| crystal | symmetry | system | experiment | theory | calculated maximum gap around the Fermi energy [eV] | calculated energy gap between occupied and unoccupied states [eV] |
|---|---|---|---|---|---|---|
| SnSb2Te4 | R-3m | - | - | r2SCANh | 0.675 | 0.675 |
| La2O3 | R-3 | Y substituting for La (site 2 of 3), 1 in 12 | undoped La2O3 (P-3m1): band gap = 6.0 eV | DFT-PBEsol | 3.577 | 3.577 |